Simulation summary

a-In-Zn-O (cation ratio In:Zn = 1:5), O atom (bonded to 1 In and 3 Zn; 3.71 Å from the defect) at interstitial H (charge -1; as H on metal; nearest metals Zn at 1.6 Å, Zn at 1.7 Å, Zn at 2.9 Å, Zn at 3.2 Å and Zn at 3.2 Å) | r²SCAN (remark: not checked against measurements; a learned potential made the glass; usually not the lowest form at this charge; includes a lasting rearrangement of the glass; without the cell's charged background, about 0.2 eV higher per unit of positive charge; with the core hole its sign may differ) | initial-state O 1s core-level binding energy shift relative to the O average in the defect-free film 0.51 eV | O 1s binding energy shift without final-state effects, relative to the same atom in the absence of the defect 0.04 eV
Ru(CH2CHCH2)2(cod) adsorbed on Ru(0001) precovered with 10.1 H per nm², 1.59 nm² cell, cod: 1,5-cyclooctadiene | optB88-vdW//rev-vdW-DF2 (remark: the same calculation in rev-vdW-DF2 missed its lab check on clean surfaces; the search may have missed a lower arrangement of the layer) | surface binding energy of the adsorbate, Eb (negative if bound) -1.33 eV
AlN, Zn(Al)–Hᵢ center, charge -1, spin 1/2, about Cs symmetry, nucleus: Al with 4 N at 1.84 to 1.91 Å, 3.9 Å from the atom with the most spin, mean of 2 alike | HSE (remark: this charge is never the stable one; the isotropic part lacks core polarization) | ²⁷Al Fermi contact coupling A_iso 38.1 MHz | ²⁷Al anisotropic hyperfine constant b (A∥ = a + 2b) 3.50 MHz
amorphous In-Ga-Zn-O (In:Ga:Zn = 2:3:1), O atom (bonded to 2 In and 1 Ga; to 3 In and 1 Ga without the defect; 2.51 Å from the defect) at interstitial H (charge -1; as a hydroxyl; nearest metals Ga at 2.4 Å, Ga at 2.5 Å, In at 2.6 Å, Ga at 2.7 Å and In at 2.9 Å) | r²SCAN (remark: such values missed their lab check; a learned potential made the glass; it may ionize in a larger cell; metals trap two of the electrons, and in HSE06 such forms are almost never as stable as charge +1) | C_Q (e²qQ/h) of ¹⁷O 5.24 MHz | electric field gradient asymmetry parameter 0.33